Simulation summary

Mg6GeSb in P4/nmm, spin-orbit: if heavy | Ziman's formula (on r2SCAN's electron-phonon coupling, with PBEsol's spin-orbit correction) | rise of the phonon-limited resistivity with temperature at 300 K in r2SCAN, with any correction for spin-orbit coupling 0.370 % per K
Hf3B4Se in P-6m2, spin-orbit: if heavy | Ziman's formula (on r2SCAN's electron-phonon coupling, with PBEsol's spin-orbit correction) | rise of the phonon-limited resistivity with temperature at 300 K in r2SCAN, with any correction for spin-orbit coupling 0.446 % per K